[r2SCAN] 4H-SiC (P63mc), P on Si's site next to interstitial F, 4H polytype, charge 0, on the Si site with 4 C at 1.88 to 1.89 Å (remark: such values missed their lab check): C 1s core-electron binding energy shift ΔCEBE referenced to defect-free bulk (initial-state model, mean of 2 atoms at a distance of 1.6 Å from the defect centre) = 0.66 eV, Si 2p core-electron binding energy shift ΔCEBE referenced to defect-free bulk (initial-state model, mean of 2 atoms at a distance of 2.2 Å from the defect centre) = 0.29 eV, initial-state C 1s core-level binding energy shift relative to the pristine crystal for an atom 2.5 Å from the defect center = -0.44 eV, initial-state Si 2p core-level binding energy shift relative to the pristine crystal for an atom 2.5 Å from the defect center = 0.15 eV, initial-state Si 2p core-level binding energy shift relative to the pristine crystal for an atom 2.6 Å from the defect center = 0.17 eV, initial-state C 1s core-level binding energy shift relative to the pristine crystal for an atom 2.6 Å from the defect center = 0.86 eV
[r2SCAN + Landauer transport] θ-CuAl₂(110)/F (11.5 nm⁻²)/θ-CuAl₂(110) junction with Al termination below and Al₂ termination above, written bottom/top, parallel close-packed rows (remark: this method missed its lab check on sharp joins of pure metals; an idealized interface; may not be converged; a lower structure may exist): RA product = 10.1 fΩ m², average electron reflection coefficient = 90.0 %, Landauer–Büttiker conductance per unit area = 0.08942 ×10¹⁵ S/m²
[r2SCAN-D4//ωB97X-D3(BJ)] the gas-phase ion-pair formation e⁻ + SnMe3(iPr) → SnMe3⁻ + iPr⁺ + e⁻ (remark: not checked against measurements): E_th (thermochemical, 0 K) = 8.22 eV
[r2SCAN-D4//ωB97X-D3(BJ)] gaseous GaMe(NMe2), name: (dimethylamido)(methyl)gallium (remark: not checked against measurements): ionization energy without geometry relaxation = 7.38 eV, adiabatic ionization energy = 6.20 eV, VEA = 0.71 eV, adiabatic electron affinity (AEA) = 1.18 eV, vertical photodetachment energy of the anion = 1.48 eV
[r2SCAN with spin–orbit coupling] orthorhombic H2 Li2 Pt1 (#71), r2SCAN-relaxed structure, a < b < c: Sharvin conductance per unit area through the (001) plane = 0.0620 ×10¹⁵ S/m², Sharvin conductance per unit area through the (100) plane = 0.342 ×10¹⁵ S/m², Sharvin conductance per unit area through the (010) plane = 0.263 ×10¹⁵ S/m², Sharvin conductance per unit area through the (110) plane = 0.359 ×10¹⁵ S/m², Sharvin conductance per unit area through the (101) plane = 0.328 ×10¹⁵ S/m², Sharvin conductance per unit area through the (011) plane = 0.251 ×10¹⁵ S/m²
[rev-vdW-DF2 + harmonic transition-state theory] H diffusion toward the bulk at the Mo(110) surface, from the most stable absorbed state of H at depth ≤ 2.15 Å to that at depth 2.15–4.3 Å, at 1.8 atoms/nm², tunneling ignored: log10 k (k in s⁻¹) at 200 °C = 10.7, log10 k (k in s⁻¹) at 300 °C = 11.1, log10 k (k in s⁻¹) at 400 °C = 11.5
[r2SCAN] amorphous HfO₂ layer between (001)-oriented TiN electrodes with an additional 5.2 oxygen atoms per square nanometre, Hf atom (bonded to 6 O at 2.00 to 2.31 Å and 1 F at 2.08 Å; bonded to the added F; 3.2 Å into the amorphous HfO2 from the electrode's outer plane) at interstitial F (2.5 Å into the amorphous HfO2 from the electrode's outer plane) in a stack (remark: one small model of the interface; the stack has a lower, rebuilt form; includes a wider rearrangement of the stack; atoms move off their sites): ground-state Bader charge of Hf = 2.72 e, number of extra electrons on the core-ionised atom in bands within approximately 1 eV of the Fermi level = 0.10
[transition-state theory on rev-vdW-DF2//r2SCAN+rVV10] clean Si(001)-2×1, with one P atom in the nearest like top site that isn't bonded to the site, reaction GeH4(g) → GeH3* + H* (dissociative adsorption) at the two atoms of one dimer (bare Si and bare Si), 2.36 nm² cell (remark: r2SCAN+rVV10 missed its lab check on barriers): log10 of the reaction rate per free site in s⁻¹ from the gas at 1 Torr and 400 °C = 2.4, log10 of the reaction rate per free site in s⁻¹ from the gas at 1 Torr and 600 °C = 2.6, log10 of the reaction rate per free site in s⁻¹ from the gas at 1 Torr and 800 °C = 2.7, log10 of the reaction rate per free site in s⁻¹ from the gas at 1 Torr and 1000 °C = 2.8, log10[k(400 °C)/s⁻¹], starting from the adsorbed state = 9.7, log10[k(600 °C)/s⁻¹], starting from the adsorbed state = 10.2